Simulation summary

loss of one H atom from adsorbed CH₂CHCHCH₂ to the surface, forming CH₂CHCHCH* and H*, on Si-terminated MoSi₂(112) in the tetragonal phase by rev-vdW-DF2 => C-H separation at the saddle point for the dissociating bond 1.50 Å, imaginary frequency of the transition state (magnitude, rigid slab) 901 cm^-1, net Bader charge of the adsorbate at the transition state -1.64 e, E_ZPE(TS) − E_ZPE(IS) -0.22 eV
Ru(acac)2* → Ru(CH₃C(O)CHC(CH₂)O)(acac)* + H* on Ru(101̄1), acac: acetylacetonate by rev-vdW-DF2 => C-H separation at the saddle point for the dissociating bond 1.41 Å, imaginary frequency of the transition state (magnitude, rigid slab) 696 cm^-1, net Bader charge of the adsorbate at the transition state -1.21 e, E_ZPE(TS) − E_ZPE(IS) -0.10 eV
cyclo[CH₂CH₂CH₂CH₂CH₂]* → cyclo[CH₂CH₂CH₂CH₂CH]* + H* on Ir(211) by rev-vdW-DF2 => C-H separation at the saddle point for the dissociating bond 1.36 Å, imaginary frequency of the transition state (magnitude, rigid slab) 460 cm^-1, net Bader charge of the adsorbate at the transition state 0.20 e, E_ZPE(TS) − E_ZPE(IS) -0.12 eV
the reaction cyclo[C(CCH)CHCH(O)CHCHCH]* → cyclo[C(CC)CHCH(O)CHCHCH]* + H* on Mo(111) by rev-vdW-DF2 => C-H separation at the saddle point for the dissociating bond 1.44 Å, imaginary frequency of the transition state (magnitude, rigid slab) 896 cm^-1, net Bader charge of the adsorbate at the transition state -2.77 e, E_ZPE(TS) − E_ZPE(IS) -0.15 eV
CH₃C(C)OH(ads) → CH₂C(C)OH(ads) + H(ads) on the Rh(211) surface by rev-vdW-DF2 => C-H separation at the saddle point for the dissociating bond 1.45 Å, imaginary frequency of the transition state (magnitude, rigid slab) 795 cm^-1, net Bader charge of the adsorbate at the transition state -0.32 e, E_ZPE(TS) − E_ZPE(IS) -0.12 eV
the reaction CH3C(CH3)NCCHN* → CH3C(CH2)NCCHN* + H* on Al/Co-terminated CoAl(110) by rev-vdW-DF2 => C-H separation at the saddle point for the dissociating bond 1.52 Å, imaginary frequency of the transition state (magnitude, rigid slab) 965 cm^-1, net Bader charge of the adsorbate at the transition state -2.16 e, E_ZPE(TS) − E_ZPE(IS) -0.18 eV
dissociation of adsorbed CH₃N(CH₂)CH₃ into adsorbed CH₃N(CH)CH₃ and H on the Al/Ni-terminated NiAl(110) surface by rev-vdW-DF2 => C-H separation at the saddle point for the dissociating bond 1.77 Å, imaginary frequency of the transition state (magnitude, rigid slab) 757 cm^-1, net Bader charge of the adsorbate at the transition state -1.03 e, E_ZPE(TS) − E_ZPE(IS) -0.16 eV
the reaction CH3CHC* → CH2CHC* + H* on Ni/Si-terminated NiSi(010) (axes b < a < c) by rev-vdW-DF2 => C-H separation at the saddle point for the dissociating bond 1.60 Å, imaginary frequency of the transition state (magnitude, rigid slab) 806 cm^-1, net Bader charge of the adsorbate at the transition state -1.51 e, E_ZPE(TS) − E_ZPE(IS) -0.14 eV
the reaction C2H5* + O* → C2H4* + OH* on Ni(111) by rev-vdW-DF2 => C-H separation at the saddle point for the dissociating bond 1.50 Å, d(H–O) at the transition state for the incipient bond 1.31 Å, imaginary frequency of the transition state (magnitude, rigid slab) 1559 cm^-1, net Bader charge of the adsorbate at the transition state -0.93 e, E_ZPE(TS) − E_ZPE(IS) -0.18 eV
dissociation of adsorbed CH₂NH into adsorbed CHNH and H on the Hf/N-terminated HfN(100) surface by rev-vdW-DF2 (remark: the program warned about an electronic state) => C-H separation at the saddle point for the dissociating bond 1.71 Å, imaginary frequency of the transition state (magnitude, rigid slab) 673 cm^-1, net Bader charge of the adsorbate at the transition state -1.14 e, E_ZPE(TS) − E_ZPE(IS) -0.12 eV
reaction cyclo[CH2CH2CHCHCH]* → CpH* + H* on Al-terminated θ-CuAl2(001) by rev-vdW-DF2 => C-H separation at the saddle point for the dissociating bond 1.76 Å, imaginary frequency of the transition state (magnitude, rigid slab) 708 cm^-1, net Bader charge of the adsorbate at the transition state -2.14 e, E_ZPE(TS) − E_ZPE(IS) -0.19 eV
*C₂H₅ → *C₂H₄ + *H on RuAl(100) (Al-terminated) by rev-vdW-DF2 => C-H separation at the saddle point for the dissociating bond 2.02 Å, imaginary frequency of the transition state (magnitude, rigid slab) 231 cm^-1, net Bader charge of the adsorbate at the transition state -0.85 e, E_ZPE(TS) − E_ZPE(IS) -0.14 eV
CH₃C(CH₂)NC(CH₃)NCCH₃* ⟶ CH₃CNC(CH₃)NC(CH₂)CH₂* + H* at the Ni-terminated (100) facet of δ-phase Ni₂Si (lattice constants b < a < c) by rev-vdW-DF2 => C-H separation at the saddle point for the dissociating bond 1.71 Å, imaginary frequency of the transition state (magnitude, rigid slab) 679 cm^-1, net Bader charge of the adsorbate at the transition state -0.93 e, E_ZPE(TS) − E_ZPE(IS) -0.19 eV
the reaction CHOH* → COH* + H* on Si-terminated Mo3Si(110) by rev-vdW-DF2 => C-H separation at the saddle point for the dissociating bond 1.61 Å, imaginary frequency of the transition state (magnitude, rigid slab) 644 cm^-1, net Bader charge of the adsorbate at the transition state -1.11 e, E_ZPE(TS) − E_ZPE(IS) -0.15 eV
dissociation of adsorbed CHCCHCC into adsorbed CCCHCC and H on the Al/Rh-terminated RhAl(110) surface by rev-vdW-DF2 => C-H separation at the saddle point for the dissociating bond 1.58 Å, imaginary frequency of the transition state (magnitude, rigid slab) 784 cm^-1, net Bader charge of the adsorbate at the transition state -1.66 e, E_ZPE(TS) − E_ZPE(IS) -0.14 eV